DFT results

ωB97X-D3(BJ) run on gas-phase silylation TS for Ga(CH₃)₃ + SiH₄ → Ga(SiH₃)(CH₃)₂ + CH₄, on the singlet potential energy surface finished: H-C distance (forming bond) = 1.54 Å, H-C Mayer bond order (forming bond) = 0.32